## α-cristobalite SiO2 (101) with silanol number αOH = 4.9 nm⁻² (single silanols), Si atom (in C3H9O2Si; bonded to 2 O and C, and to O of the surface) of the adsorbed product of the step O-H* + SiMe(OMe)3 → O-SiMe(OMe)2* + MeOH, 0.61 nm⁻² coverage
r2SCAN on r2SCAN+rVV10 geometries results
remark: the product may have lower forms
ground-state Bader charge of Si: 3.10 e
Bader charge on core-ionised Si, counting the hole's positive charge: 3.00 e
number of electrons gained by the adsorbate on core-hole formation from Bader analysis, which overestimates the charge transfer: 0.22

## β-Si3N4 (0001) surface without adsorbates, surface Si atom (bonded to 3 N, and to C of the adsorbate; 0.2 Å below the adsorbate-free surface's top heavy atom) beside intact adsorbed hexafluorobutadiene, 0.67 nm⁻² coverage
r2SCAN on r2SCAN+rVV10 geometries results
remark: the surface is metastable, as it has a lower form; at best metastable, as a reacted form is lower
ground-state Bader charge of Si: 2.98 e
Bader charge on core-ionised Si, counting the hole's positive charge: 2.68 e